At the HSE06 hybrid DFT level, a neutral Fe vacancy in cubic Fe4ZnMnO8 (space group F-43m, #216) (supercell of 28 atoms) shows a DOS near EF (about ±0.4 eV) of 0.046 states/eV per atom, a spin polarisation of the electronic states near the Fermi level of 90.06 %, a total spin magnetic moment of the cell of 18 Bohr magnetons and a max. atomic spin moment ms of 3.890 Bohr magnetons.

At the DFT (PBEsol) level, orthorhombic Bi2SnBa (space group Cmcm, #63) (remark: without LO-TO splitting) shows an ω_max(Γ) of 115 cm⁻¹.

According to DFT-LDA, the tetragonal BiAgRb2Cl6 (100) surface (space group I4/m, #87) (11.0 Å thick film) (remark: doubtful: it includes the strain energy of another functional's geometry) has a specific surface energy of 0.3 J/m².

At the r2SCAN meta-GGA level, Na substituting for Ti in baddeleyite-type TiO2 (space group P21/c) (1 in 8) shows an a of 4.929 Å, a lattice parameter b of 4.896 Å, a c-axis lattice parameter of 5.228 Å, a ⟨dNN⟩ (dopant site, 7-fold coordination) of 2.412 Å and a volumetric strain based on volume per atom of 7.705 %.

At the r2SCAN meta-GGA level, a neutral Cu-on-Pt antisite (next to 11 Cu and 1 Pt) in Pt3Cu8 (space group C2/m) (33-atom cell, Pt-rich) shows a formation energy E_f of 0.6 eV.

According to LDA (VWN), tetragonal Ca4Zn2N2BiSb (space group I4/mmm, #139) has a DOS near EF (about ±0.4 eV) of 0.130 states/eV per atom.

According to HSE06 hybrid DFT, a P dopant on a Ga site in SC16 GaAs (space group Pa-3, #205) (1 in every 16 substituted) has a theoretical widest band gap in the vicinity of the Fermi level of 0.407 eV and a theoretical energy separation between the highest filled and lowest empty states of 0.407 eV. As measured, GaAs (phase not stated) has a band gap of 1.5 eV (p-type, from I-V curves on (110) surface, scanning tunneling spectroscopy).

At the r2SCAN meta-GGA level, a Fe dopant on an Ir site (next to 12 Ir) in hexagonal CoIr3 (space group P-6m2, #187) (1 in every 27 substituted) shows a DOS near EF (about ±0.4 eV) of 0.953 states/eV per atom, a spin polarisation of the electronic states near the Fermi level of 2.86 %, a total spin magnetic moment of the cell of 25.14 Bohr magnetons and a max. atomic spin moment ms of 3.234 Bohr magnetons.

At the PET-MAD-S 1.6 (machine-learned potential) level, RaI3Br (space group P1) shows a VRH shear modulus G of 5.79 GPa, a VRH-averaged elastic modulus E of 14.55 GPa, a max. Γ phonon freq. (computed cell) of 151.9 cm⁻¹, a polycrystalline Poisson's ratio ν (Hill average) of 0.256, a speed of sound (longitudinal, polycrystalline) of 1.831 km s⁻¹ and a shear sound speed (polycrystalline) of 1.049 km s⁻¹.

According to r2SCAN meta-GGA, a neutral Te-on-S antisite defect (site 1 of 2) in triclinic Pb8S4Se3Te (space group P-1, #2) (32-atom cell, μi = μi(pure element)) has a formation energy E_f of 0.6 eV.

At the r2SCAN meta-GGA level, a neutral N interstitial in tetragonal Ti8N4O (space group P-4m2, #115) (supercell of 26 atoms) shows a maximum host-atom displacement Δr_max of 0.041 Å.

According to vdW-DF2, triclinic BaSiTe3 (space group P-1, #2) (remark: doubtful: it includes the strain energy of another functional's geometry) has an E_f of -0.7 eV per atom.

According to DFT (PBEsol), a (100)-cut slab of CdRb2F2Cl2 (roughly 9 angstroms thick, using the ordered phase's crystallographic axes) has an a of 4.573 Å, a lattice parameter b of 15.68 Å, a mean nearest-neighbor separation of 2.481 Å and a thickness d from the bottommost to the topmost atom of 7.254 Å.

At the DFT (PBEsol) level, monoclinic Ni4Pt2Pd3Co4 (space group Cm, #8) shows a theoretical band gap of 0.0 eV.

At the DFT (PBEsol) level, the rhombohedral V7Ta6 (10-11) surface (space group R-3m, #166) (8.5 Å thick film) shows a specific surface energy of 2.9 J/m².

At the DFT-LDA level, the tetragonal WVTi (100) surface (space group P4/nmm, #129) (6.2 Å thick film) (remark: doubtful: it includes the strain energy of another functional's geometry) shows a specific surface energy of 3.1 J/m².

According to DFT (PBEsol), monoclinic GaPd6Ca2 (space group C2/m, #12) has a DOS near EF (about ±0.2 eV) of 0.383 states/eV per atom, a VRH shear modulus G of 37.05 GPa, a VRH-averaged elastic modulus E of 100.4 GPa, a polycrystalline Poisson's ratio ν (Hill average) of 0.354, a speed of sound (longitudinal, polycrystalline) of 4.461 km s⁻¹ and a shear sound speed (polycrystalline) of 2.119 km s⁻¹.

At the WC level, orthorhombic Ga5InP4As2 (space group C222, #21) shows a theoretical widest band gap in the vicinity of the Fermi level of 0.925 eV and a theoretical energy separation between the highest filled and lowest empty states of 0.925 eV.

At the DFT (PBEsol) level, tetragonal Zn10Ti5Zr3Hf2 (space group I4mm, #107) shows an E_f of -0.2 eV per atom.

At the HSE06 hybrid DFT level, a neutral Ti-on-Rh antisite in TiRh4Zn2Ge (space group P4/mmm) (32-atom cell, from the pure elements) (remark: doubtful: it includes the strain energy of another functional's geometry) shows a formation energy E_f of 2.1 eV.

According to HSE06 hybrid DFT, tetragonal B5N2P2As (space group I-4m2, #119) has a theoretical widest band gap in the vicinity of the Fermi level of 1.075 eV and a theoretical energy separation between the highest filled and lowest empty states of 1.075 eV.

At the HSE06 hybrid DFT level, a Co dopant on a Si site in orthorhombic Cu2SiS3 (space group Cmc21, #36) (x_Co = 16.7%) (remark: doubtful: the k-mesh, or the interpolation on it, may be too coarse) shows a theoretical widest band gap in the vicinity of the Fermi level of 1.511 eV and a total spin magnetic moment of the cell of 1 Bohr magnetons. As measured, undoped Cu2SiS3 (phase not stated) has a band gap of 2.56 eV.

According to r2SCAN meta-GGA, a Pt dopant on a Ru site in tetragonal AgRuSc4 (space group P4/mmm, #123) (1 in every 4 substituted) has a ΔE_sub of -1.0 eV.

At the GW (G0W0 from r2SCAN) level, the (001) surface of Li9BiSb2 (space group Immm) (13.9 Å film) shows a theoretical min. direct gap of 1.725 eV.